DFT results

BiB₃O₆ (C2)
functional: r²SCAN+rVV10
formation energy per atom: -2.27 eV/atom